Simulation summary

AlNbO₄ (aluminum niobate) (C2/c) was studied in HLE16, where its mean electronic relative permittivity equals 5.536 and its long-wavelength refractive index (mean over directions) equals 2.353. SrMgP₂O₇ (strontium magnesium pyrophosphate) (C2) was studied in DFT (PBEsol), where its mean electronic relative permittivity equals 2.821 and its long-wavelength refractive index (mean over directions) equals 1.679.